Calculated properties

compound; system; functional; remark; result
hydrogen-passivated Si0.5Ge0.5(100)-2×1 surface (one H on each dimer atom); "surface Si atom (bonded to Si and 2 Ge, and to Si of the adsorbate; 0.1 Å below the adsorbate-free surface's top heavy atom) beside the adsorbed product of the step Si-H* + SiH2Cl2 → Si-SiH2Cl* + HCl, adsorbate coverage of 0.82 per nm²"; r2SCAN ΔSCF on r2SCAN+rVV10 geometries; "its lab check passed, but had no case like this; one random arrangement of the alloy; the product may have lower forms"; "Si 2p3/2 XPS binding energy referred to the vacuum level of the surface before adsorption and calibrated to a single measured peak 103.98 eV; XPS chemical shift of Si 2p3/2 from the substrate component 0.03 eV; ΔBE_initial(Si 2p3/2) vs. substrate peak -0.09 eV; relaxation contribution to the Si 2p3/2 chemical shift with respect to the substrate peak 0.12 eV"
RuH2(PF3) on Al-terminated RuAl(100); -; rev-vdW-DF2; -; "Bader charge on the adsorbate (net) -2.08 e; adsorbate-induced work function change, one adsorbate per 1.07 nm² 1.30 eV; maximum harmonic vibrational wavenumber of the adsorbate 1686 1/cm"
nitrogen incorporated in place of oxygen in a low-density amorphous InGaZnO4 network (mass density 5.24 g/cm³); O site, d(Ga–O) = 1.81, 1.86 Å and d(Zn–O) = 2.00 Å in the defect-free cell; HSE06 (relaxed in HSE06); "a learned potential made the glass; not checked against measurements, and a related check on crystals missed; one site in one model"; "acceptor level (0/1−) below E_c 0.20 eV; acceptor level (0/1−) above E_v 2.45 eV"
the aqueous cleavage of the Sn-O bond of Sn(OH)3-OGa(OH)2(H2O) (a cluster model of an oxide of In, Ga, Zn or Sn, such as IGZO or ITO) by H3PO4; 3 further explicit waters, etchant at 1 mol/L, a path on which the metal first binds the new group; PBE0-D3(BJ)/SMD//B3LYP-D4; "this method missed its lab check; includes the metal's uptake of water; the metal may hold too few waters; forms with a further bridge, which can be much lower, were left out"; "Gibbs free energy of association of the separated reactants into the reactant complex at 25 °C -41.0 kJ mol⁻¹; G_rel of the 1st TS (forming Sn–O bond, 25 °C, zero at separated reactants) -28.9 kJ mol⁻¹; Gibbs energy change at 25 °C from the separated reactants to the first intermediate (bond uncleaved, metal bearing a new group other than water) -47.3 kJ mol⁻¹; ΔG(separated reactants → TS2) at 25 °C with 2 H transfers in TS2 -47.8 kJ mol⁻¹; Gibbs free energy of the second intermediate (bond intact, new non-water ligand on the metal) relative to the separated reactants at 25 °C -92.7 kJ mol⁻¹; Gibbs energy ΔG of transition state 3 (tin–oxygen bond formation) at 25 °C with respect to the reactants at infinite separation -69.0 kJ mol⁻¹"